Simulation summary

B1 InN, Te incorporated on the In sublattice, 1 in 16 | PET-OMAD-S (machine-learned potential) | substitution energy: 2.11 eV
trigonal NbWSe₃Te (P3m1, #156), neutral Te monovacancy (site 2 of 2), 48-atom cell, from the pure elements | rev-vdW-DF2 (remark: doubtful: it includes the strain energy of another functional's geometry) | ΔE_f: 1.92 eV
hexagonal YPd₂Si (P6₃/mmc, #194), (10-10) surface plane, 3.7 Å film | r²SCAN+rVV10 | mean density of states in a window of roughly ±0.2 eV centred on E_F: 0.567 states/eV per atom
monoclinic PdIn (C2/m, #12), neutral In monovacancy (next to 6 Pd), 30-atom cell, In-rich | hybrid DFT (HSE06) (remark: doubtful: it includes the strain energy of another functional's geometry) | ΔE_f: 1.65 eV
orthorhombic YWC₂ (Pnma, #62), B incorporated on the C sublattice (next to 2 W), 1 in 16 | DFT (r2SCAN) | substitution energy: 0.63 eV
ScHfRhZn (F-43m), neutral Hf-on-Zn antisite, 32-atom cell | DFT (r2SCAN) | mean radial displacement of the defect's first coordination shell (positive outward): 0.039 Å | largest host-atom relaxation distance: 0.059 Å
tetragonal Y₂BiO₂ (I4/mmm, #139) | SG4 | mean density of states in a window of roughly ±0.4 eV centred on E_F: 0.122 states/eV per atom
rhombohedral Mg₂Cd₃SSe₄ (R3m, #160), (11-20) surface plane, 8.4 Å film | HISS | computed bandgap energy: 3.13 eV
tetragonal Zr₂NbRh (P4/mmm, #123) | PET-OMAD-S (machine-learned potential) (remark: doubtful: the cell is unstable against strain in DFT) | Hill-averaged shear modulus G_H: 38.79 GPa | VRH-averaged elastic modulus E: 106.3 GPa | single-crystal elastic constant C11: 180.1 GPa | single-crystal elastic constant C12: 141.7 GPa | single-crystal elastic constant C13: 96.14 GPa | single-crystal elastic constant C33: 200.5 GPa
rhombohedral V₃Ru₃Ga₂ (R3m, #160), (11-20) surface plane, 10.5 Å film | r²SCAN+rVV10 | electron work function: 4.71 eV
hexagonal Ti₂Al (P6₃/mmc, #194), (10-10) surface plane, 15.6 Å film | r²SCAN+rVV10 | mean density of states in a window of roughly ±0.2 eV centred on E_F: 1.281 states/eV per atom
monoclinic SnSi₅C₄Ge₂ (Pm, #6), neutral Si monovacancy (site 3 of 5), 24-atom cell, from the pure elements | DFT (r2SCAN) | ΔE_f: -1.10 eV
LiRuO3 (C2/m) | DFT (r2SCAN) | a-axis lattice constant: 4.933 Å | b-axis length: 8.498 Å | c-axis length: 4.975 Å
monoclinic Ag₅BiTe₆ (C2/m, #12), neutral Bi-on-Te antisite defect (site 2 of 2), 36-atom cell, from the pure elements | hybrid DFT (HSE06) (remark: doubtful: it includes the strain energy of another functional's geometry) | ΔE_f: 0.21 eV
Ca2TiSiSe2O12 (C2) | hybrid DFT (HSE06) | formation energy from the elements: -2.07 eV atom⁻¹
monoclinic Pd₄AuIn (C2/m, #12), (100) surface plane, 8.4 Å film | DFT (r2SCAN) | computed bandgap energy: 0.00 eV
orthorhombic SnGe₂ (Pmm2, #25) | r²SCAN-L | mean density of states in a window of roughly ±0.4 eV centred on E_F: 0.073 states/eV per atom
rhombohedral ordered ScTe₀.₅S₀.₅ (R3m, #160), (11-20) surface plane, 7.5 Å film | v2-sregTM | electron work function: 3.57 eV
LiAgGa2S4 (I-4), Au substituting for Ag, 1 in 4 | SOGGA (remark: doubtful: it includes the strain energy of another functional's geometry) | substitution energy: 0.56 eV
monoclinic Nb₃PS₆ (P2₁/m, #11) | DFT-PBEsol | atomic volume: 17.4 Å3/atom
tetragonal Co₂Pt₂PdNi (P4mm, #99), Ru incorporated on the Co sublattice (next to 4 Co and 8 Pt), 12.5% Ru | DFT-PBEsol | mean density of states in a window of roughly ±0.4 eV centred on E_F: 1.263 states/eV per atom | spin polarisation near the Fermi level: -45.86 % | total magnetic moment per cell: 19.68 μB | largest atomic spin magnetic moment: 1.966 μB
monoclinic Sr₄Li₄CuAg₃O₈ (Pm, #6) | SevenNet-0 (machine-learned potential) | formation energy from the elements: -1.61 eV atom⁻¹
LaHfRh2 (P4/mmm), (110) surface, 4.6 Å film | DFT-PBEsol (remark: doubtful) | mean density of states in a window of roughly ±0.2 eV centred on E_F: 0.677 states/eV per atom
orthorhombic ZrSnTe₄ (Cmc2₁, #36) | r²SCAN+D3(BJ) | formation energy from the elements: -0.64 eV atom⁻¹